Computed values

InGaZnO₄ in the amorphous phase, Zn atom (bonded to 3 O and 1 H; to 4 O without the defect; 1.72 Å from the defect) at an O vacancy holding two H (charge +2; as one H on metal and a hydroxyl; the missing O was bonded to 1 Ga and 3 Zn; nearest metals Zn at 1.8 Å, Zn at 1.9 Å, Zn at 2.7 Å, Ga at 3.1 Å and In at 3.4 Å); HSE06 on r²SCAN geometries (remark: such values missed their lab check; a learned potential made the glass); quadrupole coupling C_Q of ⁶⁷Zn: -16.3 MHz